First-principles data

BaMn4FeGe2Sb [P4/nmm]; r²SCAN; volumetric mass density: 6.28 g/cm^3; decomposition energy (negative if stable): 49 meV per atom; cohesive energy: 3.69 eV/atom; density of states at the Fermi level: 0.26 per eV per atom
higher manganese silicide Mn4Si7; r²SCAN; volumetric mass density: 5.39 g/cm^3; cohesive energy: 4.39 eV/atom [measured: density = 5.186 g/cm³ (tetragonal Mn4Si7 type)]
CaCu2Ga2 [I4/mmm]; r²SCAN; volumetric mass density: 5.78 g/cm^3; decomposition energy (negative if stable): 28 meV per atom; cohesive energy: 3.44 eV/atom; density of states at the Fermi level: 0.45 per eV per atom
Zr2Fe3Co [R-3m]; r²SCAN; volumetric mass density: 7.66 g/cm^3; decomposition energy (negative if stable): 24 meV per atom; cohesive energy: 5.22 eV/atom; density of states at the Fermi level: 0.70 per eV per atom
BiNbO4 [C2/c]; r²SCAN; volumetric mass density: 7.68 g/cm^3; decomposition energy (negative if stable): 17 meV per atom; cohesive energy: 5.61 eV/atom [measured: BiNbO4 (phase not stated): density = 7.297 g/cm³ (from XRD lattice parameters)]
HeNi2Si4 [R-3m], NSP calculation; r²SCAN; volumetric mass density: 4.73 g/cm^3; cohesive energy: 4.06 eV/atom; density of states at the Fermi level: 0.22 per eV per atom
HfRuTe [F-43m]; r²SCAN; volumetric mass density: 11.02 g/cm^3; decomposition energy (negative if stable): 65 meV per atom; cohesive energy: 5.70 eV/atom
Rb2NaVSe4 [Fddd]; r2SCAN+rVV10; volumetric mass density: 3.55 g/cm^3; decomposition energy (negative if stable): 30 meV per atom; cohesive energy: 3.49 eV/atom
CdBe4Te5 [Imm2]; r2SCAN+rVV10; volumetric mass density: 5.34 g/cm^3; decomposition energy (negative if stable): 31 meV per atom; cohesive energy: 3.38 eV/atom
Ti3Os2C2 [R-3m]; r²SCAN; volumetric mass density: 10.63 g/cm^3; cohesive energy: 7.05 eV/atom; density of states at the Fermi level: 0.478 per eV per atom
Hg3Te2S [P-4m2]; r2SCAN+rVV10; volumetric mass density: 7.83 g/cm^3; decomposition energy (negative if stable): 32 meV per atom; cohesive energy: 1.87 eV/atom; density of states at the Fermi level: 0.01 per eV per atom
Au2Ti4N3 [R-3m]; r²SCAN; volumetric mass density: 9.56 g/cm^3; cohesive energy: 5.86 eV/atom; density of states at the Fermi level: 0.542 per eV per atom
Bi2Mg4Al8Te13 [I-4]; r2SCAN+rVV10; volumetric mass density: 4.56 g/cm^3; decomposition energy (negative if stable): 10 meV per atom; cohesive energy: 3.37 eV/atom
Pd4Pt3In [C2/m]; r²SCAN; volumetric mass density: 15.03 g/cm^3; decomposition energy (negative if stable): 30 meV per atom; cohesive energy: 4.72 eV/atom; density of states at the Fermi level: 1.10 per eV per atom
K4Tl2PbHg8CdS16 [F222]; r²SCAN; volumetric mass density: 5.51 g/cm^3; decomposition energy (negative if stable): 31 meV per atom; cohesive energy: 2.48 eV/atom
BaIrSn [P4/nmm]; r2SCAN+rVV10; volumetric mass density: 8.88 g/cm^3; decomposition energy (negative if stable): 73 meV per atom; cohesive energy: 4.94 eV/atom; density of states at the Fermi level: 0.67 per eV per atom